First-principles data

HfZrO4 (Pc), N on O's site next to Sc on Hf's site, polar orthorhombic phase, Hf and Zr in alternate (001) planes, charge +1, spin 1/2, on the O site with 2 Hf and 1 Zr at a mean 2.11 Å, about C1 symmetry, nucleus: Zr with 6 O at 2.04 to 2.24 Å and 1 N at 2.21 Å, 2.21 Å from the atom with the most spin by r²SCAN on HSE06 geometries => quadrupole coupling eQVzz/h of ⁹¹Zr 24.9 MHz, net spin on the atom (in its Voronoi cell) -0.011 electrons
monoclinic ZrO2 (P21/c), Mg on Zr's site next to N on O's site, charge +2, spin 1/2, on the O site with 3 Zr at a mean 2.09 Å, about C1 symmetry, nucleus: Zr with 7 O at 2.05 to 2.29 Å, 3.09 Å from the atom with the most spin by PBEsol on HSE06 geometries => quadrupole coupling eQVzz/h of ⁹¹Zr 16.3 MHz, net spin on the atom (in its Voronoi cell) 0.015 electrons
monoclinic HfO2 (P21/c), Zr on Hf's site next to a vacancy of O, charge +1, spin 1/2, on the O site with 3 Hf at a mean 2.08 Å, about C1 symmetry, nucleus: Zr with 6 O at 2.03 to 2.24 Å, part of the defect and with the most spin by r²SCAN on HSE06 geometries => quadrupole coupling eQVzz/h of ⁹¹Zr -56.6 MHz, net spin on the atom (in its Voronoi cell) 0.289 electrons
tetragonal ZrSiO₄ (I4₁/amd, #141), complex formed by Y on the Zr site and Y on the Zr site (Y_Zr–Y_Zr), charge -1, spin 1/2, about Cs symmetry, nucleus: Zr with 8 O at 2.12 to 2.30 Å, 4.1 Å from the atom with the most spin by PBEsol on HSE06 geometries => quadrupole coupling eQVzz/h of ⁹¹Zr -21.8 MHz, net spin on the atom (in its Voronoi cell) -0.001 electrons
β-Ga₂O₃, complex formed by Zr on the Ga site and Fe on the Ga site (Zr_Ga–Fe_Ga), charge +1, spin 5/2, on the Ga site with 6 O at a mean 2.00 Å and the Ga site with 6 O at a mean 2.00 Å, about C1 symmetry, nucleus: Zr with 6 O at 2.01 to 2.17 Å, part of the defect, 3.13 Å from the atom with the most spin by DD-PBE0 on HSE06 geometries (remark: not checked against measurements) => quadrupole coupling eQVzz/h of ⁹¹Zr -31.3 MHz
alpha-quartz SiO₂ (P3₂21, #154), complex formed by Zr on the Si site and Hf on the Si site (Zr_Si–Hf_Si), charge -1, spin 1/2, about C1 symmetry, nucleus: Zr with 4 O at 1.97 to 2.00 Å, part of the defect and with the most spin by r²SCAN on HSE06 geometries (remark: not checked against measurements; a lower, rearranged state exists; the sign means little, as η is near 1) => quadrupole coupling eQVzz/h of ⁹¹Zr 55.8 MHz